Simulation summary

FeLaCN (P4/nmm, tetragonal) was studied in PET-OMat-S (machine-learned potential), where its lowest q = 0 optical phonon frequency ν_opt (minus sign if imaginary) equals 97.35 1/cm.
Within LAK, HgMg5S4Se2 (P3m1, trigonal) is found to have a me* of 0.29 m₀.
ordered YAuSi0.25Ge0.75 (Cm, monoclinic) (-2.4% (010) biaxial strain) was studied in DFT-r2SCAN, where its unit cell dimension a equals 16.41 Å, its cell length b equals 4.477 Å, its length of lattice vector c equals 7.415 Å, its ρ equals 9.490 g/cc, its avg. NN distance rNN equals 2.680 Å and its d_min(Si–first shell) equals 2.498 Å.
AlAg4 (R-3m, rhombohedral) was studied in BEEF-vdW, where its cell volume per atom equals 18.0 Å^3/atom.
Ruddlesden-Popper MoSr2O4 (uniaxially strained by +2% along [001]) was studied in SCAN, where its electronic density of states near the Fermi level (within about 0.2 eV) equals 0.300 states/eV per atom.
CrNiF5 (C2/c, monoclinic) was studied in DFT-HSE06, where its enthalpy of formation equals -2.74 eV per atom.
2H-MoS2 (P63/mmc) (at 2 GPa) was studied in DFT-HSE06, where its computed direct gap Eg,dir equals 2.154 eV.
Within DFT-PBEsol, AlNiRhMn (Pmmm, orthorhombic) is found to have a cell volume per atom of 12.6 Å^3/atom.
Measurements on MgTe (phase not stated) at ambient pressure find a band gap of 3.5 eV (approximate value). MgTe (P63/mmc, hexagonal) (under an applied pressure of 4 GPa) was studied in WC, where its computed VBM–CBM gap equals 0.70 eV.
Within MACE-MPA-0 (machine-learned potential), CuCo3LuC (P6/mmm, hexagonal) is found to have a bulk elastic modulus of 155 GPa.
Within DFT-HSE06, LaRh2O6 (P-31m) (-1.2% biaxial strain in the (10-10) plane) is found to have a computed VBM–CBM gap of 0.00 eV.
Al4Co2TaTi (Pmm2, orthorhombic) was studied in revTPSS (remark: doubtful: it includes the strain energy of another functional's geometry), where its enthalpy of formation equals -0.31 eV per atom.
ordered CaZr0.5Ti0.5O3 (P4/mmm, tetragonal) was studied in TASK (remark: doubtful), where its mh* (harmonic average over directions) equals 1.485 m₀.
Au3TeO3F3 (R3) was studied in DFT-r2SCAN, where its ρ equals 8.392 g/cc, its avg. NN distance rNN equals 2.042 Å, its unit cell dimension a equals 6.079 Å, its length of lattice vector c equals 15.27 Å and its first-shell ⟨d⟩ at the Au site equals 2.556 Å.
Within DFT-r2SCAN, VMgO3 (Cmcm, orthorhombic) ((010) plane strained biaxially by -3%, remaining dimensions unchanged) is found to have a power reflection coefficient at 589 nm of 15.08 %, a refractive index at 589 nm of 2.259, a k at 589 nm of 0.143, a refractive index at 193 nm of 1.973 and a k at 193 nm of 1.072.
Within HSE06+BSE, BiN9 (R-3, rhombohedral) is found to have a binding energy E_bind of the lowest momentum-direct exciton of 1.384 eV and a lowest bright exciton energy of 3.083 eV.